Calculated properties

Crystal & Space group & System & Theory & Remark & Result \\
\hline
titanium tungsten niobium oxide TiW2NbO8 & Pmmm & +2% uniaxial strain along [010] & PBE & - & density of states within about 0.4 eV of the Fermi energy 0.479 states/eV per atom; energy difference ΔE with respect to the unstrained lattice 6.412 meV atom⁻¹; σ_uniaxial (tensile > 0) 9.156 GPa \\
hafnium tungsten molybdenum silicide Hf2WMoSi8 & Cmm2 & on the lattice of Ta2WMoSi8 & r2SCAN & - & density of states within about 0.4 eV of the Fermi energy 0.346 states/eV per atom \\
ruthenium cobalt palladium silicide RuCo2PdSi8 & Pmmm & - & PBEsol & - & density of states within about 0.4 eV of the Fermi energy 0.315 states/eV per atom \\
CoNi3Si8 & C2/m & - & LDA & - & density of states within about 0.4 eV of the Fermi energy 0.188 states/eV per atom \\
barium chromium nitride Ba3CrN3 & P63/m & at 5 GPa & r2SCAN & - & density of states within about 0.4 eV of the Fermi energy 0.204 states/eV per atom \\
C3HfN3Ti5 & Pm & +3% shear strain between [001] and [010] & WC & - & density of states within about 0.4 eV of the Fermi energy 0.309 states/eV per atom; energy difference ΔE with respect to the unstrained lattice 5.898 meV atom⁻¹; shear component of the stress tensor 6.275 GPa \\
Mo3ReS4Se4 & P3m1 & -2.25% biaxial strain in the (0001) plane, other dimensions held & r²SCAN+rVV10 & - & density of states within about 0.4 eV of the Fermi energy 0.200 states/eV per atom; spin polarization around the Fermi energy 41.71 %; maximum site-projected spin moment 0.680 μB \\
GeIr2Ni6Si7 & Pm & - & r2SCAN & - & density of states within about 0.4 eV of the Fermi energy 0.253 states/eV per atom \\
tantalum molybdenum sulfide TaMo3S8 & P-6m2 & +1.5% biaxial strain in the (0001) plane & LDA & - & density of states within about 0.4 eV of the Fermi energy 0.179 states/eV per atom \\
hafnium zirconium tungsten nitride Hf3Zr3WN7 & I4mm & - & PBE & - & density of states within about 0.4 eV of the Fermi energy 0.371 states/eV per atom \\
MoNb7N8 & Pmmm & - & vdW-DF-C09 & - & density of states within about 0.4 eV of the Fermi energy 0.529 states/eV per atom \\
T2-B2Mo5Si & - & at 5 GPa & LDA & - & density of states within about 0.4 eV of the Fermi energy 0.621 states/eV per atom \\
intermetallic RuCo2Pd & P4/mmm & - & PBE & doubtful & density of states within about 0.4 eV of the Fermi energy 1.495 states/eV per atom; maximum site-projected spin moment 1.401 μB \\
covellite CuS & P63/mmc & - & r²SCAN+D3(BJ) & - & density of states within about 0.4 eV of the Fermi energy 0.290 states/eV per atom \\
intermetallic Nb2MoRu9 & P4/mmm & -4.5% biaxial strain in the (110) plane & r2SCAN & - & density of states within about 0.4 eV of the Fermi energy 0.940 states/eV per atom; energy difference ΔE with respect to the unstrained lattice 120.7 meV atom⁻¹; direction-averaged in-plane stress σ_ip (positive for tension) -30.29 GPa \\
Al2ClN & P3m1 & at 2 GPa & LDA & doubtful & density of states within about 0.4 eV of the Fermi energy 0.145 states/eV per atom \\
cesium bismuth rhenium oxide CsBiRe2O8 & P-3m1 & +1.5% biaxial strain in the (0001) plane & r2SCAN & - & density of states within about 0.4 eV of the Fermi energy 0.502 states/eV per atom; energy difference ΔE with respect to the unstrained lattice 1.346 meV atom⁻¹; direction-averaged in-plane stress σ_ip (positive for tension) 0.720 GPa \\
intermetallic Ti2NbCo8Cu & Pmm2 & -1% biaxial strain in the (001) plane & LDA & - & density of states within about 0.4 eV of the Fermi energy 1.342 states/eV per atom \\
La-123 (Ba2Cu3LaO7) & - & -1% biaxial strain in the (001) plane & r2SCAN & - & density of states within about 0.4 eV of the Fermi energy 0.316 states/eV per atom; direction-averaged in-plane stress σ_ip (positive for tension) -2.896 GPa \\
AlC2Ti3 & P63/mmc & - & WC & - & density of states within about 0.4 eV of the Fermi energy 0.330 states/eV per atom \\
lithium manganese tantalum oxide Li2MnTa3O8 & R3m & +3% uniaxial strain along [0001] & rSCAN & - & density of states within about 0.4 eV of the Fermi energy 0.269 states/eV per atom; spin polarization around the Fermi energy 8.36 %; maximum site-projected spin moment 4.340 μB \\
intermetallic MgAl & R-3m & - & PBEsol & - & density of states within about 0.4 eV of the Fermi energy 0.425 states/eV per atom \\
TaMo3As4 & Cmc21 & +4.5% shear strain between [001] and [010] & PBE & - & density of states within about 0.4 eV of the Fermi energy 0.614 states/eV per atom; energy difference ΔE with respect to the unstrained lattice 13.06 meV atom⁻¹; shear component of the stress tensor 5.481 GPa \\
niobium tungsten molybdenum silicide NbW2MoSi8 & Cmmm & +1.5% biaxial strain in the (100) plane & r2SCAN & doubtful: the average over energy may be far from the value at the Fermi level itself, and can even change the other way & density of states within about 0.4 eV of the Fermi energy 0.228 states/eV per atom \\
hafnium vanadium oxide HfV3O8 & Pmmm & +1.5% biaxial strain in the (001) plane & PBEsol & - & density of states within about 0.4 eV of the Fermi energy 0.567 states/eV per atom; spin polarization around the Fermi energy 96.47 %; maximum site-projected spin moment 1.050 μB; direction-averaged in-plane stress σ_ip (positive for tension) 7.958 GPa \\
Al4CN3Ti8 & P-3m1 & +1% biaxial strain in the (0001) plane & LAK & - & density of states within about 0.4 eV of the Fermi energy 0.416 states/eV per atom \\
CGeSi2 & Cm & -2.4% uniaxial strain along [100] & GFN1-xTB (tight binding) & - & density of states within about 0.4 eV of the Fermi energy 0.104 states/eV per atom; energy difference ΔE with respect to the unstrained lattice 5.066 meV atom⁻¹; σ_uniaxial (tensile > 0) -4.191 GPa \\
Gd2Co7-type La2Ni7 & - & +2% biaxial strain in the (0001) plane, other dimensions held & PBEsol & - & density of states within about 0.4 eV of the Fermi energy 0.965 states/eV per atom; energy difference ΔE with respect to the unstrained lattice 10.36 meV atom⁻¹; direction-averaged in-plane stress σ_ip (positive for tension) 5.765 GPa \\
Ge2Ni7PtSi6 & Pm & +2.4% biaxial strain in the (010) plane, other dimensions held & RPBE & - & density of states within about 0.4 eV of the Fermi energy 0.318 states/eV per atom \\
W2MoReSe8 & P3m1 & at 8 GPa & r²SCAN+rVV10 & - & density of states within about 0.4 eV of the Fermi energy 0.209 states/eV per atom; spin polarization around the Fermi energy 24.21 %; maximum site-projected spin moment 0.473 μB \\
cobalt nickel silicide Co3NiSi8 & Pm-3m & at 4 GPa & PBE & - & density of states within about 0.4 eV of the Fermi energy 0.291 states/eV per atom \\
manganese iron nickel phosphide MnFeNi2P2 & Pmn21 & +2% uniaxial strain along [100], other dimensions held & PBE & - & density of states within about 0.4 eV of the Fermi energy 0.716 states/eV per atom; spin polarization around the Fermi energy -45.72 %; maximum site-projected spin moment 2.191 μB; energy difference ΔE with respect to the unstrained lattice 3.722 meV atom⁻¹; σ_uniaxial (tensile > 0) 5.352 GPa \\